CdZn7Ti8N16 in P1 by r2SCANh -> magnetization M 0.00 Bohr magnetons per atom
Tc₅Co₆Al in Cmmm by DFT-r2SCAN -> magnetization M 1.32 Bohr magnetons per atom
Mg₂RuSi₂ in C2/m by DFT-r2SCAN -> magnetization M 0.00 Bohr magnetons per atom
Ta₂Cr₃Si in P6₃/mmc by r2SCAN+rVV10 -> magnetization M 0.00 Bohr magnetons per atom
NaIrO₃ in Cmcm by r2SCAN+rVV10 (remark: the magnetic order is undecided) -> magnetization M 0.03 Bohr magnetons per atom
Al₇₂AsO₇₂N₂₃ in P3m1 by DFT-r2SCAN -> magnetization M 0.00 Bohr magnetons per atom
NiZr₁₂Sn₃O₃₂ in P1 by PBE0 -> magnetization M 0.00 Bohr magnetons per atom
Cu₄Si in I4/m by DFT-PBEsol -> magnetization M 0.00 Bohr magnetons per atom
Hf2Ti3Ga4 in P21/c by DFT-r2SCAN -> magnetization M 0.00 Bohr magnetons per atom
HgSn(BO₃)₂ in R3̄ by r2SCAN+rVV10 -> magnetization M 0.00 Bohr magnetons per atom
BaO₃ in Aea2 by DFT-HSE06 -> magnetization M 0.00 Bohr magnetons per atom
ordered ErTe₀.₅S₀.₅ in R3m by r2SCAN+rVV10 (remark: 4f moments left out) -> magnetization M 0.00 Bohr magnetons per atom
LaV3O9 in P21/m by DFT-r2SCAN -> magnetization M 0.00 Bohr magnetons per atom
NiAs-type platinum monobismuthide by r2SCAN+rVV10 -> magnetization M 0.00 Bohr magnetons per atom
Sr₂F₅ in Ibam by DFT-r2SCAN (remark: the magnetic order is undecided) -> magnetization M 0.14 Bohr magnetons per atom
HoScRh₈B₈ in P4̄m2 by DFT-r2SCAN (remark: 4f moments left out) -> magnetization M 0.00 Bohr magnetons per atom